Formula, Symmetry, Case, Functional, Defect formation energy [eV]
cubic Laves phase Co2Nb, -, "point defect V_Co[0], Co-rich regime", DFT-r2SCAN, 2.2
FeCuSr2O3S, P4/nmm, "point defect V_O[0], Wyckoff position 4f at (0.75, 0.25, 0.29), in the O-rich limit", DFT-r2SCAN, 4.6
wolframite-type scandium niobate, -, "point defect V_O[0], Wyckoff site 4g, x = 0.28, y = 0.39, z = 0.06, oxygen-rich environment", DFT-r2SCAN, 6.2
Ag2GaAlO4, P-3m1, "neutral Ga vacancy, Ga-rich", DFT-r2SCAN, 8.7